Simulation summary

formula; symmetry; system; method; remark; enthalpy of formation [eV/atom]; experiment
LiCu₃In₂; #164; -; MACE-MPA-0 (machine-learned potential); -; 0.07; -
AgZr₂; #139; -; AM05; doubtful: it includes the strain energy of another functional's geometry; -0.11; -
Mo₂Ti₂CN₃; #160; -; GGA-PBEsol; -; -1.01; -
K3LaCl6; Fm-3m; -; SevenNet-0 (machine-learned potential); -; -2.16; -
CuAl2-type Ta2Ni; I4/mcm; -; GGA-PBEsol; doubtful: it includes the strain energy of another functional's geometry; -0.25; -
Pb3Ta2O8; C2; -; r²SCAN; doubtful: it includes the strain energy of another functional's geometry; -2.22; -
K₂LiScCl₆; #225; -; PET-OMat-S (machine-learned potential); -; -2.19; -
WP₂; #139; -; GGA-PBE; doubtful: it includes the strain energy of another functional's geometry; 0.01; -
Li3V2SbO6; C2/m; -; r²SCAN; doubtful: it includes the strain energy of another functional's geometry; -2.13; -
WMoCSi; #156; -; GGA-PBEsol; -; -0.11; -
Pb₄SeTe₃; #166; -; LAK; doubtful: it includes the strain energy of another functional's geometry; -0.46; -
Mn₃Co; #123; -; GGA-PBE; doubtful; 0.04; -
NiPtGeSi; #31; -; r²SCAN; -; -0.47; -
Ga₃Sb₂PAs₄; #160; -; PBE+D3(BJ); -; 0.02; -
ZrWN2; P-6m2; -; GGA-PBEsol; -; -0.93; -
Mo₂SSe₃; #187; -; optB88-vdW; doubtful: it includes the strain energy of another functional's geometry; -0.75; -
Hf₄ZrN₅; #166; -; MACE-MPA-0 (machine-learned potential); -; -1.81; -
SiGe₅C₂; #156; -; rev-vdW-DF2; -; 0.43; -
MgSnO2; P4/nmm; -; MACE-MPA-0 (machine-learned potential); doubtful: it includes the strain energy of another functional's geometry; -1.93; -
MoVSn₂Se₈; #10; -; GGA-PBEsol; doubtful: it includes the strain energy of another functional's geometry; -0.39; -
ScGaSe2Te; R3m; -; LDA; doubtful: it includes the strain energy of another functional's geometry; -0.98; -
Ta₃CB₂; #38; -; r2SCAN+SOC; doubtful: it includes the strain energy of another functional's geometry; -0.39; -
TaVSi2; R-3m; -; GGA-PBEsol; -; -0.06; -
half-Heusler TiNiSb; -; -; MACE-MPA-0 (machine-learned potential); -; -0.59; -
SnGe2O6; C2; P1 order with 33% unlike pairs; MS2; doubtful: it includes the strain energy of another functional's geometry; -1.54; -
NiAs; #194; B4-type starting model; GGA-PBE; -; -0.03; NiAs (hexagonal, P63/mmc): formation enthalpy = -72 kJ/mol (298 K)
SbVAs₂Cl₂; #156; -; PBE+D3(BJ); -; -0.22; -
Co12Zn2Sb3P4; P-6; -; GGA-PBE; -; -0.24; -
Sr₃GeTe; #156; -; GGA-PBEsol; -; -0.82; -
Li₄Ni₃WO₈; #166; -; PBE+U; -; -1.89; -
ScYAl2O6; P-3m1; -; GGA-PBE; -; -3.21; -
Li₂Cu₂SeTe; #99; -; PET-OMAD-S (machine-learned potential); -; -0.58; -